When CaPdPtGe2 (space group P4/nmm) is calculated with PET-MAD-S 1.6 (machine-learned potential), the modulus of rigidity (Hill average) is 21.36 GPa, the isotropic Young's modulus in the Voigt–Reuss–Hill (VRH) scheme is 59.45 GPa, the C11 is 126.8 GPa, the C12 is 53.97 GPa, the C13 is 86.79 GPa and the C33 is 130.1 GPa.
When Sn₇Si₅ (space group No. 8) is calculated with PBEsol, the modulus of rigidity (Hill average) is 24.77 GPa, the isotropic Young's modulus in the Voigt–Reuss–Hill (VRH) scheme is 63.48 GPa, the highest Γ-point phonon frequency of the simulation cell is 410.4 cm^-1, the mixing energy relative to Si and Sn in the Cmcm structure is 119.3 meV atom⁻¹, the VRH Poisson's ratio is 0.282 and the theoretical Vickers hardness (Hv, empirical model) is 3.740 GPa.
When MoO3 (space group P4/nmm) is calculated with PBEsol, the modulus of rigidity (Hill average) is 76.72 GPa, the isotropic Young's modulus in the Voigt–Reuss–Hill (VRH) scheme is 190.0 GPa, the C11 is 291.9 GPa, the C12 is 158.4 GPa, the C13 is 63.96 GPa and the C33 is 111.8 GPa.
We ran PET-MAD-S 1.6 (machine-learned potential) on HfNb₁₁ (space group No. 65) and found that its modulus of rigidity (Hill average) is 16.12 GPa, its isotropic Young's modulus in the Voigt–Reuss–Hill (VRH) scheme is 46.19 GPa, its VRH Poisson's ratio is 0.432, its polycrystalline longitudinal elastic wave velocity vl is 3.887 km s⁻¹, its transverse elastic wave velocity in the polycrystal is 1.341 km s⁻¹ and its Debye characteristic temperature from elastic data is 171.5 K.
We ran MACE-MPA-0+D3(BJ) (machine-learned potential) on strontium zinc oxide (space group No. 166) and found that its modulus of rigidity (Hill average) is 10.02 GPa, its isotropic Young's modulus in the Voigt–Reuss–Hill (VRH) scheme is 28.57 GPa, its C11 is 82.04 GPa, its C12 is 38.21 GPa, its C13 is 47.55 GPa and its C33 is 180.7 GPa.
When Pt₃CuNiAl₃ (space group No. 107) is calculated with PET-OMat-S (machine-learned potential), the modulus of rigidity (Hill average) is 51.05 GPa, the isotropic Young's modulus in the Voigt–Reuss–Hill (VRH) scheme is 137.4 GPa, the highest Γ-point phonon frequency of the simulation cell is 405.8 cm^-1, the Pt₃Cu₂Al₃–Pt₃Ni₂Al₃ mixing energy (P4mm endmembers as reference) is 1.181 meV atom⁻¹, the VRH Poisson's ratio is 0.346 and the polycrystalline longitudinal elastic wave velocity vl is 4.349 km s⁻¹.
We ran MACE-MPA-0 (machine-learned potential) on Sc₄TaP₅ (space group No. 71) and found that its modulus of rigidity (Hill average) is 83.67 GPa, its isotropic Young's modulus in the Voigt–Reuss–Hill (VRH) scheme is 201.2 GPa, its highest Γ-point phonon frequency of the simulation cell is 353.9 cm^-1, its VRH Poisson's ratio is 0.203, its polycrystalline longitudinal elastic wave velocity vl is 6.832 km s⁻¹ and its transverse elastic wave velocity in the polycrystal is 4.173 km s⁻¹.
When Ba₃Fe₂O₈ (space group No. 166) is calculated with CHGNet 0.3.0 (machine-learned potential), the modulus of rigidity (Hill average) is 10.24 GPa, the isotropic Young's modulus in the Voigt–Reuss–Hill (VRH) scheme is 29.00 GPa, the C11 is 59.19 GPa, the C12 is 54.60 GPa, the C13 is 46.54 GPa and the C33 is 121.1 GPa.
When Pt₇ZnSi₂ (space group No. 139) is calculated with MACE-MPA-0 (machine-learned potential), the modulus of rigidity (Hill average) is 61.27 GPa, the isotropic Young's modulus in the Voigt–Reuss–Hill (VRH) scheme is 166.1 GPa, the C11 is 262.4 GPa, the C12 is 170.7 GPa, the C13 is 152.5 GPa and the C33 is 252.3 GPa.
When ordered Zn₀.₂Cd₀.₈S₀.₈Se₀.₂ (space group No. 1) is calculated with SevenNet-0+D3(BJ) (machine-learned potential), the modulus of rigidity (Hill average) is 14.82 GPa, the isotropic Young's modulus in the Voigt–Reuss–Hill (VRH) scheme is 41.08 GPa, the highest Γ-point phonon frequency of the simulation cell is 282.3 cm^-1, the Cd₅S₄Se–Zn₅S₄Se mixing energy (I4̄ endmembers as reference) is 3.028 meV atom⁻¹, the VRH Poisson's ratio is 0.386 and the polycrystalline longitudinal elastic wave velocity vl is 4.047 km s⁻¹.
When HfCrP (space group No. 189) is calculated with PET-OMat-S (machine-learned potential), the modulus of rigidity (Hill average) is 127.7 GPa, the isotropic Young's modulus in the Voigt–Reuss–Hill (VRH) scheme is 313.2 GPa, the C11 is 350.4 GPa, the C12 is 119.4 GPa, the C13 is 115.0 GPa and the C33 is 317.2 GPa.
We ran r²SCAN on ordered Mg₀.₅Hg₀.₅Te (space group No. 31) and found that its modulus of rigidity (Hill average) is 13.59 GPa, its isotropic Young's modulus in the Voigt–Reuss–Hill (VRH) scheme is 36.50 GPa, its VRH Poisson's ratio is 0.343, its polycrystalline longitudinal elastic wave velocity vl is 3.141 km s⁻¹, its transverse elastic wave velocity in the polycrystal is 1.537 km s⁻¹ and its Debye characteristic temperature from elastic data is 157.7 K.
We ran PET-OMAD-S (machine-learned potential) on Cu₃SbS₄ (space group No. 215) and found that its modulus of rigidity (Hill average) is 21.10 GPa, its isotropic Young's modulus in the Voigt–Reuss–Hill (VRH) scheme is 57.97 GPa, its C11 is 93.26 GPa, its C12 is 68.12 GPa, its C44 is 29.86 GPa and its VRH Poisson's ratio is 0.374.
When NbAu4 (space group I4/m) is calculated with PBEsol, the modulus of rigidity (Hill average) is 32.15 GPa, the isotropic Young's modulus in the Voigt–Reuss–Hill (VRH) scheme is 91.31 GPa, the C11 is 224.5 GPa, the C12 is 177.1 GPa, the C13 is 172.9 GPa and the C33 is 218.4 GPa.
We ran PET-OMat-S (machine-learned potential) on Nb₂RhCo (space group No. 123) and found that its modulus of rigidity (Hill average) is 49.86 GPa, its isotropic Young's modulus in the Voigt–Reuss–Hill (VRH) scheme is 138.0 GPa, its C11 is 279.1 GPa, its C12 is 118.8 GPa, its C13 is 176.5 GPa and its C33 is 296.1 GPa.
When Nb₂RhAl₃ (space group No. 194) is calculated with HSE06, the modulus of rigidity (Hill average) is 100.6 GPa, the isotropic Young's modulus in the Voigt–Reuss–Hill (VRH) scheme is 253.8 GPa, the C11 is 302.3 GPa, the C12 is 91.82 GPa, the C13 is 128.8 GPa and the C33 is 299.1 GPa.
When ordered Ba₀.₅Sr₀.₅AgSbSe₃ (space group No. 6) is calculated with PBEsol, the modulus of rigidity (Hill average) is 20.47 GPa, the isotropic Young's modulus in the Voigt–Reuss–Hill (VRH) scheme is 52.62 GPa, the highest Γ-point phonon frequency of the simulation cell is 170.9 cm^-1, the BaAgSbSe₃–SrAgSbSe₃ mixing energy (P21/m endmembers as reference) is 3.111 meV atom⁻¹, the VRH Poisson's ratio is 0.285 and the polycrystalline longitudinal elastic wave velocity vl is 3.350 km s⁻¹.
When Ca₃GeN₃ (space group No. 148) is calculated with PET-OMAD-S (machine-learned potential), the modulus of rigidity (Hill average) is 75.86 GPa, the isotropic Young's modulus in the Voigt–Reuss–Hill (VRH) scheme is 178.4 GPa, the C11 is 162.6 GPa, the C12 is 41.01 GPa, the C13 is 54.96 GPa and the C33 is 207.7 GPa.
We ran HSE06 on ordered TiRhAs₀.₅P₀.₅ (space group No. 115) and found that its modulus of rigidity (Hill average) is 67.86 GPa, its isotropic Young's modulus in the Voigt–Reuss–Hill (VRH) scheme is 181.7 GPa, its TiRhAs–TiRhP mixing energy (F4̄3m endmembers as reference) is 5.271 meV atom⁻¹, its VRH Poisson's ratio is 0.339, its polycrystalline longitudinal elastic wave velocity vl is 6.271 km s⁻¹ and its transverse elastic wave velocity in the polycrystal is 3.095 km s⁻¹.
We ran MACE-MPA-0 (machine-learned potential) on PtRh₃Al₄ (space group No. 229) (remark: doubtful: the cell is unstable against strain in DFT) and found that its modulus of rigidity (Hill average) is 67.67 GPa, its isotropic Young's modulus in the Voigt–Reuss–Hill (VRH) scheme is 182.0 GPa, its VRH Poisson's ratio is 0.344, its polycrystalline longitudinal elastic wave velocity vl is 5.561 km s⁻¹, its transverse elastic wave velocity in the polycrystal is 2.709 km s⁻¹ and its Debye characteristic temperature from elastic data is 378.0 K.
When 3C-germanium carbide is calculated with LDA, the modulus of rigidity (Hill average) is 150.8 GPa, the isotropic Young's modulus in the Voigt–Reuss–Hill (VRH) scheme is 360.1 GPa, the mixing energy relative to C and Ge in the Fd3̄m structure is 419.4 meV atom⁻¹, the VRH Poisson's ratio is 0.194, the polycrystalline longitudinal elastic wave velocity vl is 8.203 km s⁻¹ and the transverse elastic wave velocity in the polycrystal is 5.055 km s⁻¹.
We ran PET-OMat-S (machine-learned potential) on Nb₅B₂P (space group No. 140) and found that its modulus of rigidity (Hill average) is 148.6 GPa, its isotropic Young's modulus in the Voigt–Reuss–Hill (VRH) scheme is 364.3 GPa, its C11 is 437.2 GPa, its C12 is 108.1 GPa, its C13 is 131.2 GPa and its C33 is 378.0 GPa.
We ran r²SCAN on Mg₂OS (space group No. 122) and found that its modulus of rigidity (Hill average) is 31.11 GPa, its isotropic Young's modulus in the Voigt–Reuss–Hill (VRH) scheme is 83.49 GPa, its C11 is 118.2 GPa, its C12 is 76.29 GPa, its C13 is 79.20 GPa and its C33 is 93.73 GPa.
When TiVMoCo (space group No. 99) is calculated with MACE-MPA-0 (machine-learned potential), the modulus of rigidity (Hill average) is 57.13 GPa, the isotropic Young's modulus in the Voigt–Reuss–Hill (VRH) scheme is 156.7 GPa, the C11 is 300.7 GPa, the C12 is 150.6 GPa, the C13 is 147.7 GPa and the C33 is 337.9 GPa.
We ran HSE06 on BeZn3Se3S (space group R3m) and found that its modulus of rigidity (Hill average) is 35.55 GPa, its isotropic Young's modulus in the Voigt–Reuss–Hill (VRH) scheme is 91.11 GPa, its BeZn₃Se₄–BeZn₃S₄ mixing energy (P4̄3m endmembers as reference) is 7.815 meV atom⁻¹, its VRH Poisson's ratio is 0.281, its polycrystalline longitudinal elastic wave velocity vl is 4.958 km s⁻¹ and its transverse elastic wave velocity in the polycrystal is 2.735 km s⁻¹.
We ran HSE06 on KMgSbCl₆ (space group No. 149) and found that its modulus of rigidity (Hill average) is 6.34 GPa, its isotropic Young's modulus in the Voigt–Reuss–Hill (VRH) scheme is 16.77 GPa, its C11 is 33.82 GPa, its C12 is 20.09 GPa, its C13 is 9.79 GPa and its C33 is 14.72 GPa.
We ran r²SCAN on MnAlSi (space group No. 107) and found that its modulus of rigidity (Hill average) is 154.4 GPa, its isotropic Young's modulus in the Voigt–Reuss–Hill (VRH) scheme is 364.1 GPa, its C11 is 344.5 GPa, its C12 is 110.8 GPa, its C13 is 120.0 GPa and its C33 is 313.2 GPa.
When TiNb3NiCu3 (space group Pmm2) is calculated with SevenNet-0 (machine-learned potential) (remark: doubtful: it relaxed to a cell whose proportions differ from the given one's by over 8%), the modulus of rigidity (Hill average) is 26.56 GPa, the isotropic Young's modulus in the Voigt–Reuss–Hill (VRH) scheme is 75.94 GPa, the highest Γ-point phonon frequency of the simulation cell is 245.0 cm^-1, the VRH Poisson's ratio is 0.429, the polycrystalline longitudinal elastic wave velocity vl is 5.154 km s⁻¹ and the transverse elastic wave velocity in the polycrystal is 1.812 km s⁻¹.
We ran PET-OMat-S (machine-learned potential) on PbSnSSe (space group Cm) and found that its modulus of rigidity (Hill average) is 11.14 GPa, its isotropic Young's modulus in the Voigt–Reuss–Hill (VRH) scheme is 28.13 GPa, its VRH Poisson's ratio is 0.263, its polycrystalline longitudinal elastic wave velocity vl is 2.323 km s⁻¹, its transverse elastic wave velocity in the polycrystal is 1.318 km s⁻¹ and its Debye characteristic temperature from elastic data is 143.2 K.
When Pd₃Te₄ (space group No. 166) is calculated with PET-OMAD-S (machine-learned potential), the modulus of rigidity (Hill average) is 15.04 GPa, the isotropic Young's modulus in the Voigt–Reuss–Hill (VRH) scheme is 42.00 GPa, the C11 is 112.1 GPa, the C12 is 73.76 GPa, the C13 is 49.13 GPa and the C33 is 71.76 GPa.
We ran MACE-MPA-0 (machine-learned potential) on yttrium niobate (space group No. 13) and found that its modulus of rigidity (Hill average) is 59.61 GPa, its isotropic Young's modulus in the Voigt–Reuss–Hill (VRH) scheme is 156.9 GPa, its VRH Poisson's ratio is 0.317, its polycrystalline longitudinal elastic wave velocity vl is 6.446 km s⁻¹, its transverse elastic wave velocity in the polycrystal is 3.340 km s⁻¹ and its Debye characteristic temperature from elastic data is 476.7 K.
When Ba₂ScBiO₂Te₃ (space group No. 8) is calculated with SevenNet-0 (machine-learned potential), the modulus of rigidity (Hill average) is 13.89 GPa, the isotropic Young's modulus in the Voigt–Reuss–Hill (VRH) scheme is 35.68 GPa, the highest Γ-point phonon frequency of the simulation cell is 679.1 cm^-1, the Ba₂Bi₂O₂Te₃–Ba₂Sc₂O₂Te₃ mixing energy (C2/m endmembers as reference) is 5.444 meV atom⁻¹, the VRH Poisson's ratio is 0.284 and the polycrystalline longitudinal elastic wave velocity vl is 2.783 km s⁻¹.